DFT results

Formula & Symmetry & System & Functional & Remark & Result \\
\hline
InF₃(01-12) surface & - & reaction In(NMe2)3* → In vacancy + In(NMe2)3(g) at a top In atom (originally bonded to 6 F), 1.17 nm² surface cell & RPBE//r2SCAN+rVV10 & not checked against measurements; a state may be metastable & desorption energy of the etching product 2.14 eV \\
amorphous In-Ga-Zn oxide (In:Ga:Zn = 2:1:2) & - & nearest metal to an H on metal at interstitial H (charge -1) & r2SCAN ΔSCF & not checked against measurements; a learned potential made the glass; without the cell's charged background, about 0.2 eV higher per unit of positive charge; some sites include a lasting rearrangement of the glass; most sites probably have a lower form & Zn 2p BE shift vs. the defect-free film's Zn mean (average of 9 Zn sites) -0.15 eV; minimum Zn 2p core-level binding-energy shift over 9 Zn sites (relative to the Zn mean in the defect-free film) -0.72 eV; Zn 2p BE shift vs. the defect-free film's Zn mean (highest of 9 sites occupied by Zn) 0.35 eV \\
zinc-blende CdS & F-43m & Zr on Cd's site & DD-RSH-CAM & - & nearest-neighbour Zr–S distance, charge state +2 2.42 Å; off-centre displacement of the Zr atom at charge +2 0.04 Å; nearest-neighbour Zr–S distance, charge state +1 2.50 Å; off-centre displacement of the Zr atom at charge +1 0.04 Å \\
(001)-oriented polar orthorhombic Hf₀.₅Zr₀.₅O₂ (space group Pca2_1) between short-circuited zirconium-terminated ZrN(111) electrodes & - & d = 8 cation planes, ordered cation sublattice, B1-phase ZrN strained to be commensurate with the film, one domain, abrupt junctions, P referred to the cubic fluorite parent phase & r2SCAN+rVV10 & this method missed its lab check; the electrode is strained by up to 6.7%; a band edge is near the Fermi level in r2SCAN+rVV10, so carriers may spill into the film; includes any change in the interface's bonding & ferroelectric modulation of the electron barrier height (polarisation away from minus towards the electrode) 0.69 eV; thick-film-scaled change in the interfacial barrier EC − EF on ferroelectric switching (P away from minus toward the electrode) 0.84 eV; effective interfacial screening length 0.068 Å \\
wurtzite GaN & P63mc & Mg on Ga's site next to Sc on Ga's site, charge -1, Cs symmetry, local vibrational mode: the 2nd highest of 3, in a phonon gap & RPBE at r2SCAN's lattice & its lab check passed, but had no case like this & harmonic vibrational frequency 366 cm-1 \\
Mo-for-W substitution in amorphous W₂C & - & sample mean, one value per site & r2SCAN meta-GGA & not checked against measurements; a learned potential made the glass & substitution energy relative to bulk Mo and bulk W -0.31 eV \\
amorphous InGaZnO_x (In/Ga/Zn molar ratio 1/1/2) & - & O atom (bonded to 1 In and 3 Zn; 2.69 Å from the defect) at an O vacancy holding two H (charge 0; as two H on metals; the missing O was bonded to 1 In and 3 Zn; nearest metals Zn at 1.8 Å, In at 2.1 Å, Zn at 2.1 Å, Zn at 2.6 Å and Zn at 3.5 Å) & r2SCAN meta-GGA & such values missed their lab check; a learned potential made the glass & oxygen-17 quadrupolar coupling C_Q -1.39 MHz; EFG asymmetry parameter η 0.71 \\
the gas-phase dissociative electron attachment e⁻ + SnBrI2 → SnBrI + I⁻ & - & - & ωB97M-V//ωB97X-D3(BJ) & not checked against measurements & thermochemical threshold Eth(0 K) -2.04 eV \\
adsorbed Ru cluster of size n = 4 on an isolated MoS₂ monolayer with a 1/16 fraction of S vacancies in its top S plane & - & - & r2SCAN+rVV10 & this method missed its lab check; reactions weren't searched for, so a lower one may exist & energy of the surface-bond-breaking configuration relative to the lowest-energy intact configuration -1.16 eV \\
Si(001)-(2×1) slab with the remaining surface sites passivated by hydrogen & - & band of the bend of GeH bonded to Ge and two Si (2 modes per cell) at the reacting site after the step AsH3(g) → AsH2* + H* (at the two atoms of one dimer (bare Ge and bare Ge)), cell area 2.4 nm² & r2SCAN+rVV10 & not checked against measurements; this method's intensities are noisy on Si and Ge, and weak ones by twofold or more; the product may have lower forms & per-cell infrared absorption intensity for light polarized normal to the surface 0.3 km/mol \\
gaseous ZnEt2(OH2) & - & name: aquadiethylzinc & binary-encounter-Bethe (BEB) theory on Hartree-Fock orbitals with an ωB97M-V threshold & not checked against measurements & Maxwellian electron-impact ionization rate coefficient at Te = 2 eV 5.4e-16 m³/s; Maxwellian electron-impact ionization rate coefficient at Te = 3 eV 3.7e-15 m³/s; Maxwellian electron-impact ionization rate coefficient at Te = 5 eV 2.2e-14 m³/s; Maxwellian electron-impact ionization rate coefficient at Te = 10 eV 1.1e-13 m³/s \\
CH₃CC* dissociation to CH₃* + C2* on RuAl(100)-Al & - & - & harmonic transition-state theory on optB88-vdW//rev-vdW-DF2 & the same calculation in rev-vdW-DF2 missed its lab check on barriers & log10 kf(200 °C) in s⁻¹ 2.0; log10 kf(300 °C) in s⁻¹ 3.9; log10 kf(400 °C) in s⁻¹ 5.3; log10 of the site-normalized backward rate constant in s⁻¹ at unit coverages, 300 °C 3.6 \\